Calculated properties

Q: What does r²SCAN give for BSiSbN4 [#146]?
A: The calculated VBM–CBM gap is 2.95 eV.

Task: estimate the EAM (force field) result for Ag4Au3 [#71] (+3.6% uniaxial strain along [010], other dimensions held).
Answer: total energy per atom referenced to zero strain 8.421 meV per atom and σ_uniaxial (tensile > 0) 4.205 GPa

Q: What does HSE give for half-Heusler MgCuSb?
A: The ΔE_f is -0.37 eV/atom.

Q: What does GGA-PBEsol give for Si3C [#166] (remark: without LO-TO splitting)?
A: The highest optical phonon frequency at Γ is 744 cm⁻¹.

Q: What does r2SCAN+D3(BJ) give for Be4SO3 [#38] (-1% biaxial strain in the (001) plane)?
A: The lowest Γ-point phonon frequency excluding acoustic modes (imaginary reported as negative) is 141.2 cm⁻¹, the average high-frequency dielectric constant is 3.683 and the n_avg (long-wavelength limit, mean over directions) is 1.919.

Task: estimate the optPBE-vdW result for LaO [Fm-3m].
Answer: calculated VBM–CBM gap 0.00 eV
Experimentally, LaO (Fm-3m) has a band gap of 0 eV (NaCl type, metallic, no gap).

Task: estimate the HSE result for InZnY2 [#123] (-2.4% uniaxial strain along [001]) (remark: without LO-TO splitting).
Answer: highest optical phonon frequency at Γ 164 cm⁻¹

Q: What does MACE-MPA-0 (machine-learned potential) give for Zn2La2AsSbO2 [#99] (+1.6% biaxial strain in the (001) plane)?
A: The total energy per atom referenced to zero strain is 3.629 meV per atom and the average of the two in-plane principal stresses (tension taken as positive) is 1.756 GPa.

Q: What does GGA-PBEsol give for VTiB4 [#191] (1 + 1 superlattice) (remark: doubtful: two programs disagree under PBEsol)?
A: The room-temperature resistivity is 7.4 μΩ-cm.

Q: What does GGA-PBEsol give for MoTaSi2C4 [#156] (at 4 GPa)?
A: The volume is 11.6 Å³ per atom.

Task: estimate the r²SCAN result for Ti2HgZnO6 [#146] (+2.4% uniaxial strain along [0001]).
Answer: volume 11.4 Å³ per atom

Q: What does SevenNet-0+D3(BJ) (machine-learned potential) give for Zr2S4Br3Cl [#1] (remark: without LO-TO splitting)?
A: The highest optical phonon frequency at Γ is 538 cm⁻¹.